First-principles data

Q: What does r2SCAN+rVV10 give for Tl2AcPuS4 (P2/m, monoclinic)?
A: The net magnetic moment μ is 0.62 μ_B/atom.

Task: estimate the r²SCAN result for K2PdPtO4 (Amm2, orthorhombic).
Answer: net magnetic moment μ 0.00 μ_B/atom

Q: What does r²SCAN give for LaMn2C2 (I4/mmm, tetragonal)?
A: The net magnetic moment μ is 0.64 μ_B/atom.

Q: What does r²SCAN give for FeRh3Al2 (P4/mmm)?
A: The net magnetic moment μ is 0.73 μ_B/atom.

Task: estimate the r2SCAN+rVV10 result for Ba4AgAl (P4/mmm, tetragonal).
Answer: net magnetic moment μ 0.00 μ_B/atom

Q: What does r²SCAN give for NiIr2Cu (P4mm, tetragonal)?
A: The net magnetic moment μ is 0.13 μ_B/atom.

Q: What does r²SCAN give for NiAlS2 (I212121, orthorhombic)?
A: The net magnetic moment μ is 0.25 μ_B/atom.

Q: What does r2SCAN+U give for Bi2NiOsO8 (P-1, triclinic)?
A: The net magnetic moment μ is 0.00 μ_B/atom.

Q: What does r²SCAN give for MnRh5Zn2 (I4/mmm, tetragonal)?
A: The net magnetic moment μ is 0.00 μ_B/atom.

Q: What does r2SCAN+U give for Mn2OF2 (C2/c, monoclinic)?
A: The net magnetic moment μ is 0.00 μ_B/atom.

Q: What does r²SCAN give for Eu(ClO4)3 (P63/m)?
A: The net magnetic moment μ is 0.38 μ_B/atom.

Task: estimate the r²SCAN result for Rb2SrCuF6 (I4/mmm, tetragonal).
Answer: net magnetic moment μ 0.00 μ_B/atom

Q: What does r2SCAN+U give for herbertsmithite (Cu3Zn(OH)6Cl2)?
A: The net magnetic moment μ is 0.00 μ_B/atom.

Task: estimate the r²SCAN result for Hf2Ti3In2 (C2/m, monoclinic).
Answer: net magnetic moment μ 0.00 μ_B/atom

Q: What does r²SCAN give for RbPaNpO6 (Imma)?
A: The net magnetic moment μ is 0.00 μ_B/atom.

Task: estimate the r²SCAN result for Mg5ScS6 (C2/m, monoclinic).
Answer: net magnetic moment μ 0.00 μ_B/atom

Q: What does r2SCAN+rVV10 give for RbAgUTe3 (Cmcm, orthorhombic)?
A: The net magnetic moment μ is 0.00 μ_B/atom.

Q: What does r2SCAN+rVV10 give for C24H20FeN10O2 (P-1, triclinic)?
A: The net magnetic moment μ is 0.00 μ_B/atom.

Task: estimate the r²SCAN result for Ti3S4 (Cmmm).
Answer: net magnetic moment μ 0.00 μ_B/atom

Q: What does r²SCAN give for La6GaAl (I4/mmm)?
A: The net magnetic moment μ is 0.00 μ_B/atom.

Task: estimate the r²SCAN result for Cr2FeC (Pnma, orthorhombic).
Answer: net magnetic moment μ 0.36 μ_B/atom

Q: What does r²SCAN give for CaFe4As3 (Pnma, orthorhombic)?
A: The net magnetic moment μ is 0.00 μ_B/atom.

Task: estimate the r2SCAN+U result for Ba3MgMo2O9 (C2, monoclinic).
Answer: net magnetic moment μ 0.00 μ_B/atom

Task: estimate the r²SCAN result for YbPtAs (P63/mmc, hexagonal).
Answer: net magnetic moment μ 0.00 μ_B/atom

Q: What does r2SCAN+U give for Sr2TiNbO6 (C2/m, monoclinic)?
A: The net magnetic moment μ is 0.05 μ_B/atom.

Task: estimate the r2SCAN+U+rVV10 result for RbMgCo2Br8 (P-1, triclinic).
Answer: net magnetic moment μ 0.00 μ_B/atom

Q: What does r2SCAN+rVV10 give for Y5Bi2 (C2/c, monoclinic)?
A: The net magnetic moment μ is 0.39 μ_B/atom.

Task: estimate the r²SCAN result for YbH2 (Fm-3m, cubic).
Answer: net magnetic moment μ 0.00 μ_B/atom

Task: estimate the r2SCAN+rVV10 result for Ta2VS6 (Cm).
Answer: net magnetic moment μ 0.00 μ_B/atom

Q: What does r²SCAN give for Sr2NiIr3Si4 (P-4m2, tetragonal)?
A: The net magnetic moment μ is 0.04 μ_B/atom.

Q: What does r²SCAN give for MgTiCoNi (F-43m)?
A: The net magnetic moment μ is 0.00 μ_B/atom.

Q: What does r2SCAN+U give for Cs2NaNpF6 (Fm-3m, cubic)?
A: The net magnetic moment μ is 0.40 μ_B/atom.